optB88-vdW predicts that NbMoSSe3 [P3m1] has a density of states within about 0.2 eV of the Fermi level of 0.479 states/eV per atom.

AM05 predicts that ordered In0.5Ga0.5Bi [P3m1] has a density of states within about 0.2 eV of the Fermi level of 0.089 states/eV per atom.

PBEsol gives BaSbAs [P3m1] a density of states within about 0.2 eV of the Fermi level of 0.203 states/eV per atom, a Drude plasma energy (mean over directions) of 2.665 eV, a Drude plasma energy (in the basal plane) of 3.157 eV, a Drude plasma energy (along c) of 1.174 eV, a resistivity times mean free path, ρλ (mean over directions) of 55.47 10⁻¹⁶ Ω m² and a resistivity times mean free path, ρλ (in the basal plane) of 40.69 10⁻¹⁶ Ω m².

r2SCAN gives TaVCrRu [P4mm] a density of states within about 0.2 eV of the Fermi level of 0.354 states/eV per atom and a mean Fermi velocity of 3.784 10⁵ m/s.

PBEsol gives Zn3Ge5 [R-3m] (remark: doubtful) a density of states within about 0.2 eV of the Fermi level of 0.330 states/eV per atom.

HSE06 gives ordered TiIn0.5Al0.5 [P4/mmm] a density of states within about 0.2 eV of the Fermi level of 0.552 states/eV per atom and a mean Fermi velocity of 4.193 10⁵ m/s.

HSE06 predicts that TaNbPdNi [P4mm] has a density of states within about 0.2 eV of the Fermi level of 0.407 states/eV per atom and a mean Fermi velocity of 5.420 10⁵ m/s.

r2SCAN+SOC predicts that Y3TeS2 [P-3m1] has a density of states within about 0.2 eV of the Fermi level of 0.512 states/eV per atom.